{"formula": "AlSe3Y", "sg": "R3m, No. 160", "xc": "r²SCAN+rVV10", "heat of formation [eV/atom]": -1.53}
{"formula": "CHf2Sb", "sg": "P63/mmc, No. 194", "xc": "r²SCAN", "heat of formation [eV/atom]": -0.84}
{"formula": "SSc3Se3", "sg": "I4132, No. 214", "xc": "r²SCAN", "heat of formation [eV/atom]": -2.00}
{"formula": "Lu2O6W", "sg": "P212121, No. 19", "xc": "r²SCAN", "heat of formation [eV/atom]": -3.26}
{"formula": "ordered Mg0.75Zn0.25O", "sg": "Pm-3m, No. 221", "xc": "r²SCAN+rVV10", "heat of formation [eV/atom]": -2.69}
{"formula": "BiCuS2", "sg": "Pnma", "xc": "r²SCAN", "heat of formation [eV/atom]": -0.36, "experiment": "formation enthalpy -138.2 kJ/mol (298 K, EMF)"}
{"formula": "Tm5Pt2", "sg": "C2/c", "xc": "r²SCAN+rVV10", "heat of formation [eV/atom]": -0.92}
{"formula": "Cu2LiSe2", "sg": "P-3m1, No. 164", "xc": "r²SCAN", "heat of formation [eV/atom]": -0.55}
{"formula": "strontium digermanide", "sg": "I41/amd, No. 141", "xc": "r²SCAN", "heat of formation [eV/atom]": -0.54}
{"formula": "ferroelectric LiTaO3", "sg": "R3c", "xc": "r²SCANh", "heat of formation [eV/atom]": -2.96, "experiment": "formation enthalpy -1419.2 kJ/mol (hexagonal, 298 K)"}
{"formula": "GeO6Pt2", "sg": "P42/mnm, No. 136", "xc": "r²SCAN", "heat of formation [eV/atom]": -1.00}
{"formula": "Cu2MgSe4Si", "sg": "Pmn21, No. 31", "xc": "r²SCAN+rVV10", "heat of formation [eV/atom]": -0.63}
{"formula": "Al2B2BaO7", "sg": "R32, No. 155", "xc": "r²SCAN", "heat of formation [eV/atom]": -3.06}
{"formula": "Al2Ca2MgO12Si3", "sg": "P-1, No. 2", "xc": "r²SCAN", "heat of formation [eV/atom]": -3.25}
{"formula": "Al6O11Sr2", "sg": "Pnnm, No. 58", "xc": "r²SCAN+rVV10", "heat of formation [eV/atom]": -3.38}
{"formula": "Cl4KTl", "sg": "I41/a, No. 88", "xc": "r²SCAN+rVV10", "heat of formation [eV/atom]": -1.42}